Cu8AgAu (P2/m, no. 10); r2SCAN; mean distance from the Cu site to its 12 nearest neighbours 2.615 Å
CoInCu4 (Pm, no. 6); PBEsol; mean distance from the Cu site to its 12 nearest neighbours 2.622 Å